{"compound": "ordered Ge0.5Si4.5C", "space_group": "Pmm2", "system": "+0.8% uniaxial strain along [100]", "method": "r2SCAN", "DOS within ~0.4 eV of EF [states/eV per atom]": 0.042, "strain-induced change in total energy [meV per atom]": 0.607, "uniaxial stress σ (positive in tension) [GPa]": 1.483}
{"compound": "Ni5Mn", "space_group": "P2/m", "method": "r2SCAN", "DOS within ~0.4 eV of EF [states/eV per atom]": 0.765, "spin polarisation of the electronic states near the Fermi level [%]": -55.42, "highest spin magnetic moment among all atomic sites [μB]": 3.624}
{"compound": "BiY2La2Sb", "space_group": "Imma", "method": "LDA", "DOS within ~0.4 eV of EF [states/eV per atom]": 1.180}
{"compound": "PbGe12Si3", "space_group": "P3m1", "method": "SCAN", "DOS within ~0.4 eV of EF [states/eV per atom]": 0.116}
{"compound": "WTa2N3", "space_group": "R32", "method": "r2SCAN", "DOS within ~0.4 eV of EF [states/eV per atom]": 0.340, "Voigt–Reuss–Hill shear modulus [GPa]": 215.3, "Young's modulus (Voigt–Reuss–Hill average) [GPa]": 541.6, "ω_max(Γ) of the simulation cell [cm^-1]": 579.9, "mixing energy relative to WN and TaN in the P-6m2 structure [meV per atom]": -12.62, "isotropic Poisson ratio (VRH)": 0.258}
{"compound": "Au2Ni4MnMgN2", "space_group": "I4/mmm", "method": "HSE12s", "remark": "not the ground state", "DOS within ~0.4 eV of EF [states/eV per atom]": 0.195, "spin polarisation of the electronic states near the Fermi level [%]": -8.54, "highest spin magnetic moment among all atomic sites [μB]": 3.707}
{"compound": "ordered ZrHf0.5Ti1.5O", "space_group": "Imm2", "method": "vdW-DF2", "DOS within ~0.4 eV of EF [states/eV per atom]": 0.661, "mixing energy relative to ZrTi2O and ZrHf2O in the Cmmm structure [meV per atom]": 8.882}
{"compound": "Ta3Ti3C4N2", "space_group": "P4mm", "method": "r2SCAN+SOC", "DOS within ~0.4 eV of EF [states/eV per atom]": 0.340}
{"compound": "Zr3P4", "space_group": "I-43d", "method": "HSE06", "DOS within ~0.4 eV of EF [states/eV per atom]": 0.132}
{"compound": "Al8Ta3Y", "space_group": "R3m", "method": "r2SCAN+SOC", "DOS within ~0.4 eV of EF [states/eV per atom]": 0.452}
{"compound": "Sn7Ge4Si", "space_group": "P3m1", "method": "PBEsol", "DOS within ~0.4 eV of EF [states/eV per atom]": 0.135, "Voigt–Reuss–Hill shear modulus [GPa]": 26.83, "Young's modulus (Voigt–Reuss–Hill average) [GPa]": 68.30, "elastic tensor component C11 [GPa]": 87.58, "elastic tensor component C12 [GPa]": 31.92, "elastic tensor component C13 [GPa]": 28.67}
{"compound": "Au6Sb3Te2Se", "space_group": "Cm", "method": "LDA", "DOS within ~0.4 eV of EF [states/eV per atom]": 0.414}
{"compound": "SnCu4Sc", "space_group": "F-43m", "method": "LDA", "DOS within ~0.4 eV of EF [states/eV per atom]": 0.583}
{"compound": "Pr2Co3CuB4", "space_group": "C222", "method": "PBEsol+SOC", "DOS within ~0.4 eV of EF [states/eV per atom]": 1.507, "highest spin magnetic moment among all atomic sites [μB]": 1.800, "largest orbital moment magnitude on any atom [μB]": 1.573}
{"compound": "ZrTa2N3", "space_group": "P-62c", "method": "LDA", "DOS within ~0.4 eV of EF [states/eV per atom]": 0.259}
{"compound": "Sn2Ta3Hf3", "space_group": "R32", "method": "HSEsol", "DOS within ~0.4 eV of EF [states/eV per atom]": 0.757, "ω_max(Γ) of the simulation cell [cm^-1]": 213.0}